{"formula": "HfSiO₄", "sg": "#141", "case": "fluorine substituting for oxygen adjacent to yttrium substituting for hafnium", "xc": "HSE06", "complex binding energy (F_O⁺ + Y_Hf⁰ -> (F_O–Y_Hf)⁺, isolated defects minus complex) [eV]": 0.33, "complex binding energy (F_O⁺ + Y_Hf⁻ -> (F_O–Y_Hf)⁰, isolated defects minus complex) [eV]": 0.62}
{"formula": "zircon-type ZrSiO₄", "case": "silicon vacancy adjacent to an interstitial hydrogen atom", "xc": "r2SCAN", "remark": "v_Si can rearrange into a lower defect", "complex binding energy (V_Si⁴⁻ + Hᵢ⁺ -> (V_Si–Hᵢ)³⁻, isolated defects minus complex) [eV]": 3.64}
{"formula": "α-Al₂O₃", "sg": "#167", "case": "fluorine substituting for oxygen adjacent to an interstitial hydrogen atom", "xc": "HSE06", "complex binding energy (Fermi energy at mid-gap, isolated defects minus complex) [eV]": -0.12, "complex binding energy (Fermi energy at the conduction band edge, isolated defects minus complex) [eV]": 0.58, "complex binding energy (neutral pair from neutral constituents, isolated defects minus complex) [eV]": 4.12}
{"formula": "β-Ga2O3", "sg": "C2/m", "case": "C on O's site next to Hf on Ga's site", "xc": "HSE06", "complex binding energy (Fermi energy at mid-gap, isolated defects minus complex) [eV]": -1.33, "complex binding energy (Fermi energy at the conduction band edge, isolated defects minus complex) [eV]": 0.70, "complex binding energy (neutral pair from neutral constituents, isolated defects minus complex) [eV]": 0.25}
{"formula": "ferroelectric orthorhombic HfO₂", "case": "scandium substituting for hafnium adjacent to silicon substituting for hafnium", "xc": "HSE06", "remark": "the host may rearrange around Sc_Hf–Si_Hf(+1)", "complex binding energy (Sc_Hf⁰ + Si_Hf⁺ -> (Sc_Hf–Si_Hf)⁺, isolated defects minus complex) [eV]": 0.26}
{"formula": "GaN", "case": "sulfur substituting for nitrogen adjacent to a nitrogen vacancy", "xc": "HSE06", "complex binding energy (Fermi energy at the valence band edge, isolated defects minus complex) [eV]": -1.03, "complex binding energy (Fermi energy at mid-gap, isolated defects minus complex) [eV]": -0.18, "complex binding energy (Fermi energy at the conduction band edge, isolated defects minus complex) [eV]": 1.22, "complex binding energy (neutral pair from neutral constituents, isolated defects minus complex) [eV]": 1.22}
{"formula": "C-type Y₂O₃", "case": "oxygen–yttrium divacancy", "xc": "PBE0", "remark": "the host may rearrange around v_O–v_Y(+2)", "complex binding energy (V_O²⁺ + V_Y⁰ -> (V_O–V_Y)²⁺, isolated defects minus complex) [eV]": 1.58}
{"formula": "Si", "case": "substitutional nitrogen adjacent to an interstitial fluorine atom", "xc": "HSE06", "complex binding energy (N_Si⁻ + Fᵢ⁺ -> (N_Si–Fᵢ)⁰, isolated defects minus complex) [eV]": 2.22}
{"formula": "bixbyite Sc₂O₃", "case": "magnesium substituting for scandium adjacent to magnesium substituting for scandium", "xc": "r2SCAN", "complex binding energy (Mg_Sc⁻ + Mg_Sc⁻ -> (Mg_Sc–Mg_Sc)²⁻, isolated defects minus complex) [eV]": -0.35}
{"formula": "monoclinic ZrO₂", "sg": "#14", "case": "nitrogen substituting for oxygen adjacent to scandium substituting for zirconium", "xc": "HSE06", "complex binding energy (Fermi energy at mid-gap, isolated defects minus complex) [eV]": -0.31, "complex binding energy (Fermi energy at the conduction band edge, isolated defects minus complex) [eV]": -0.31}
{"formula": "beta-Si₃N₄", "case": "carbon substituting for silicon adjacent to carbon substituting for silicon", "xc": "HSE06", "complex binding energy (Fermi energy at the valence band edge, isolated defects minus complex) [eV]": 0.32, "complex binding energy (Fermi energy at mid-gap, isolated defects minus complex) [eV]": -0.11, "complex binding energy (neutral pair from neutral constituents, isolated defects minus complex) [eV]": -0.11}
{"formula": "4H-SiC", "sg": "P63mc", "case": "B on Si's site next to P on Si's site", "xc": "HSE06", "complex binding energy (Fermi energy at the valence band edge, isolated defects minus complex) [eV]": 0.21, "complex binding energy (Fermi energy at mid-gap, isolated defects minus complex) [eV]": 0.50, "complex binding energy (Fermi energy at the conduction band edge, isolated defects minus complex) [eV]": 0.50, "complex binding energy (neutral pair from neutral constituents, isolated defects minus complex) [eV]": 3.35}
{"formula": "HfZrO4", "sg": "Pc", "case": "vacancy of Zr next to interstitial H, an ordered alloy", "xc": "HSE06", "remark": "v_Zr can rearrange into a lower defect", "complex binding energy (Fermi energy at mid-gap, isolated defects minus complex) [eV]": 2.30}
{"formula": "α-quartz SiO₂", "sg": "#154", "case": "carbon substituting for oxygen adjacent to an interstitial lithium atom", "xc": "PBE0", "remark": "C_O–Li_i(+1) is lower with its parts further apart", "complex binding energy (C_O⁰ + Liᵢ⁺ -> (C_O–Liᵢ)⁺, isolated defects minus complex) [eV]": -0.20}
{"formula": "diamond (C)", "case": "substitutional boron adjacent to substitutional tin", "xc": "HSE06", "complex binding energy (B_C⁻ + Sn_C⁰ + 2 h⁺ -> (B_C–Sn_C)⁺, isolated defects minus complex) [eV]": 2.64, "complex binding energy (B_C⁻ + Sn_C⁰ + h⁺ -> (B_C–Sn_C)⁰, isolated defects minus complex) [eV]": 1.37, "complex binding energy (B_C⁻ + Sn_C⁰ -> (B_C–Sn_C)⁻, isolated defects minus complex) [eV]": -1.07}
{"formula": "2H-WSe₂", "case": "niobium substituting for tungsten adjacent to a selenium vacancy", "xc": "HSE06", "complex binding energy (Nb_W⁻ + V_Se⁰ -> (Nb_W–V_Se)⁻, isolated defects minus complex) [eV]": 0.09}